the gas-phase dissociative ionization e⁻ + GeF4(OH2) → GeF3(OH2)⁺ + F + 2 e⁻ by CCSD(T)//ωB97X-D3(BJ) (remark: not checked against measurements) → thermochemical threshold at 0 K 12.96 eV
surface reaction CH3OH_ads → CH2OH_ads + H_ads on Ru(0001) with 5.9 × 10¹⁴ cm⁻² of preadsorbed CO, 1.02 nm² surface supercell by rev-vdW-DF2 (remark: this method missed its lab check on clean surfaces' barriers) → ETS − EIS, with the adsorbed reactant as initial state 0.79 eV, activation energy of the reverse reaction from the separately adsorbed products 0.90 eV, ΔΔE_TS (covered − clean, each vs. gas phase) -0.17 eV
gaseous InMe2(NiPr2), name: (diisopropylamido)dimethylindium by binary-encounter-Bethe (BEB) theory on G0W0 levels//ωB97X-D3(BJ) (remark: not checked against measurements) → kiz (Maxwellian, Te = 2 eV) 1.1e-15 m³/s, kiz (Maxwellian, Te = 3 eV) 7.4e-15 m³/s, kiz (Maxwellian, Te = 5 eV) 4.5e-14 m³/s, kiz (Maxwellian, Te = 10 eV) 2.3e-13 m³/s
transition state of the gas-phase addition MoO2(acac)2 + Si2H6 → MoO(SiH3O)(SiH3)(acac)2, singlet path; acac: acetylacetonate by ωB97X-D3(BJ) → breaking Si–Si bond length 2.46 Å, Si-Si Mayer bond order (breaking bond) 0.63, incipient Mo–Si bond distance 2.94 Å, Mayer bond order of the developing molybdenum–silicon bond 0.46, incipient Si–O bond distance 1.87 Å, Mayer bond order of the developing silicon–oxygen bond 0.61
cubic BN (F-43m), S–S defect pair (S(N)–S(N)), charge state 0 by DFT-r2SCAN (remark: such values missed their lab check, which had only other elements) → initial-state B 1s core-level shift ΔEB with respect to the perfect crystal for the atom at 1.5 Å from the defect centre -1.85 eV, mean B 1s BE shift vs. defect-free bulk in the initial-state approximation (2 atoms 2.2 Å from the defect centre, lower-valued of 2 groups at this distance) 0.01 eV, mean B 1s BE shift vs. defect-free bulk in the initial-state approximation (2 atoms 2.2 Å from the defect centre, higher-valued of 2 groups at this distance) 0.29 eV, initial-state B 1s core-level shift ΔEB with respect to the perfect crystal for the atom at 2.8 Å from the defect centre 0.48 eV, initial-state B 1s BE shift vs. the perfect crystal (avg. of 2 atoms, 2.9 Å from defect center) -0.09 eV, initial-state B 1s core-level shift ΔEB with respect to the perfect crystal for the atom at 3.0 Å from the defect centre -0.98 eV
adsorbed Ni monomer at a type-B step (triangular microfacet) on Cu(111) by transition-state theory on PBEsol with r2SCAN+rVV10's prefactor (remark: the same calculation in r2SCAN+rVV10 missed its lab check on barriers; the prefactor is assumed, and may be tenfold off; only a scale, as the barrier is under 3 kT) → exchange rate per path for step descent at 100 °C 1.1e+11 s⁻¹, exchange rate per path for step descent at 250 °C 2.6e+11 s⁻¹, exchange rate per path for step descent at 400 °C 4.2e+11 s⁻¹
Al(CH3)3* ⟶ Al(CH3)2* + CH3* on Al/Co-terminated CoAl(110) with a CH2CHCH2 areal density of 3.3 per nm², 0.91 nm² surface supercell by rev-vdW-DF2 (remark: this method puts whole depositions too far uphill) → ΔrE for separately adsorbed species -0.93 eV
wurtzite AlN (P63mc), Si on Al's site next to Zr on Al's site, charge 0, spin 1, about C1 symmetry, nucleus: Zr with 5 N at 2.12 to 2.67 Å, part of the defect and with the most spin by r2SCAN on HSE06 geometries (remark: hardly checked against measurements for such a metal; the orbital term is left out, and may be large; the isotropic part lacks core polarization; in a test radical the isotropic part was over 25% off the all-electron value) → axial hyperfine parameter b of ⁹¹Zr (defined by A∥ = a + 2b) -5.49 MHz